First-principles data

Cu2SiPAs in P4mm / LDA (remark: doubtful) / near-Fermi-level density of states (DOS, window half-width ≈ 0.2 eV): 0.315 states/eV per atom
TaSi3C2Ge2 in P3m1 / RPBE / near-Fermi-level density of states (DOS, window half-width ≈ 0.2 eV): 0.363 states/eV per atom
AgTiCo6C2 in P4/mmm / PBE / near-Fermi-level density of states (DOS, window half-width ≈ 0.2 eV): 0.765 states/eV per atom / DOS spin polarization near EF: -54.85 % / maximum local spin moment: 0.985 Bohr magnetons
SrRh2 in Fd-3m / PBEsol / near-Fermi-level density of states (DOS, window half-width ≈ 0.2 eV): 1.149 states/eV per atom
α-molybdenum diboride / PBE / near-Fermi-level density of states (DOS, window half-width ≈ 0.2 eV): 0.486 states/eV per atom / Fermi velocity averaged over the Fermi surface: 6.559 10⁵ m/s
TiTaWMo in Cmm2, under biaxial strain of -0.8% in the (010) plane / PW91 / near-Fermi-level density of states (DOS, window half-width ≈ 0.2 eV): 1.015 states/eV per atom
VNbO4 in Cmmm / r2SCAN / near-Fermi-level density of states (DOS, window half-width ≈ 0.2 eV): 0.406 states/eV per atom / DOS spin polarization near EF: 81.92 % / maximum local spin moment: 1.328 Bohr magnetons
Zn2PBr in P-6m2 / r2SCAN / near-Fermi-level density of states (DOS, window half-width ≈ 0.2 eV): 0.117 states/eV per atom
CdB4Ge in Pmmm / PBEsol+SOC / near-Fermi-level density of states (DOS, window half-width ≈ 0.2 eV): 0.253 states/eV per atom
TlVP2Br2 in P-6m2 / vdW-DF2 / near-Fermi-level density of states (DOS, window half-width ≈ 0.2 eV): 0.486 states/eV per atom
KMoAsCl2 in P-6m2, cell parameters taken from KTiAsCl2 / LDA / near-Fermi-level density of states (DOS, window half-width ≈ 0.2 eV): 0.278 states/eV per atom / DOS spin polarization near EF: -27.17 % / maximum local spin moment: 1.093 Bohr magnetons
In2AsSb in C222, -1% uniaxial deformation along [100] / LDA / near-Fermi-level density of states (DOS, window half-width ≈ 0.2 eV): 0.390 states/eV per atom / energy relative to the unstrained structure: 0.487 meV/atom / axial stress under uniaxial loading (tensile positive): -0.698 GPa
Pb2Pd3Ge in R-3m / LDA / near-Fermi-level density of states (DOS, window half-width ≈ 0.2 eV): 0.532 states/eV per atom
Cd2SeTe in P-6m2 / PBEsol / near-Fermi-level density of states (DOS, window half-width ≈ 0.2 eV): 0.163 states/eV per atom / Fermi velocity averaged over the Fermi surface: 4.101 10⁵ m/s
CdZnNI in R3m, on the lattice of MgZnNI / SCAN / near-Fermi-level density of states (DOS, window half-width ≈ 0.2 eV): 0.076 states/eV per atom
HfMnCo in Imma / WC (remark: not the ground state) / near-Fermi-level density of states (DOS, window half-width ≈ 0.2 eV): 1.098 states/eV per atom / DOS spin polarization near EF: -3.80 % / maximum local spin moment: 0.996 Bohr magnetons
Ir2PtNiSi4 in Pm, -3% (001) biaxial strain, out-of-plane dimension fixed / PBE / near-Fermi-level density of states (DOS, window half-width ≈ 0.2 eV): 0.198 states/eV per atom
ScGeGaTe4 in F222, on the lattice of ScGeSbTe4 / BLYP / near-Fermi-level density of states (DOS, window half-width ≈ 0.2 eV): 0.623 states/eV per atom
NiAs-type CrTe in P63/mmc, +2% uniaxial strain along [11-20] / WC / near-Fermi-level density of states (DOS, window half-width ≈ 0.2 eV): 0.483 states/eV per atom / Fermi velocity averaged over the Fermi surface: 3.777 10⁵ m/s / DOS spin polarization near EF: 59.44 % / maximum local spin moment: 3.744 Bohr magnetons [experimental value: unstrained CrTe (NiAs type, P63/mmc): ordered moment = 2.45 μB (for Cr)]
L10 NiFe in P4/mmm, +2% biaxial strain in the (001) plane, other dimensions held / LDA / near-Fermi-level density of states (DOS, window half-width ≈ 0.2 eV): 0.685 states/eV per atom / Fermi velocity averaged over the Fermi surface: 4.147 10⁵ m/s / DOS spin polarization near EF: -39.50 % / maximum local spin moment: 2.530 Bohr magnetons [experimental value: unstrained Fe0.5Ni0.5 (alloy, Fm-3m): ordered moment = 2.6 μB (for Fe, neutron diffraction and magnetometry)]
zirconium ditelluride (ZrTe2), two-dimensional structure / PBEsol / near-Fermi-level density of states (DOS, window half-width ≈ 0.2 eV): 0.319 states/eV per atom
In4NPSb2 in R3m / PBEsol / near-Fermi-level density of states (DOS, window half-width ≈ 0.2 eV): 0.196 states/eV per atom
Rh2CoPtAl4 in P4/mmm / r²SCAN+rVV10 / near-Fermi-level density of states (DOS, window half-width ≈ 0.2 eV): 0.342 states/eV per atom / DOS spin polarization near EF: 34.27 % / maximum local spin moment: 0.948 Bohr magnetons
ZrPdSi2 in Pmn2_1, cell parameters taken from ZrNiSi2 / PBEsol / near-Fermi-level density of states (DOS, window half-width ≈ 0.2 eV): 0.253 states/eV per atom
ZnAu2PbSn2 in R3m, cell parameters taken from MgAu2PbSn2 / PBEsol / near-Fermi-level density of states (DOS, window half-width ≈ 0.2 eV): 0.393 states/eV per atom
Li2InSn in Fm-3m / LDA / near-Fermi-level density of states (DOS, window half-width ≈ 0.2 eV): 0.298 states/eV per atom
HfTaW in Imma / revPBE / near-Fermi-level density of states (DOS, window half-width ≈ 0.2 eV): 1.105 states/eV per atom
PtNi3SiGe3 in Pm, +3% shear, axes [100] and [010] / PBE / near-Fermi-level density of states (DOS, window half-width ≈ 0.2 eV): 0.354 states/eV per atom / energy relative to the unstrained structure: 3.719 meV/atom / shear stress component: 2.802 GPa
Au2Ga in I4/mmm / r2SCAN / near-Fermi-level density of states (DOS, window half-width ≈ 0.2 eV): 0.294 states/eV per atom / Fermi velocity averaged over the Fermi surface: 10.79 10⁵ m/s
Ta2NbC3 in I4/mmm / PBE / near-Fermi-level density of states (DOS, window half-width ≈ 0.2 eV): 0.286 states/eV per atom / Voigt–Reuss–Hill shear modulus: 205.7 GPa / Hill Young's modulus EH: 507.1 GPa / elastic stiffness c11: 589.0 GPa / elastic stiffness c12: 253.1 GPa / elastic stiffness c13: 118.6 GPa
ReWS2Se2, two-dimensional structure, cell parameters taken from NbWS2Se2 / PBEsol / near-Fermi-level density of states (DOS, window half-width ≈ 0.2 eV): 0.514 states/eV per atom / DOS spin polarization near EF: 5.39 % / maximum local spin moment: 0.129 Bohr magnetons
CeAuSn in P6_3mc / RPBE / near-Fermi-level density of states (DOS, window half-width ≈ 0.2 eV): 2.378 states/eV per atom / DOS spin polarization near EF: 95.37 % / maximum local spin moment: 0.777 Bohr magnetons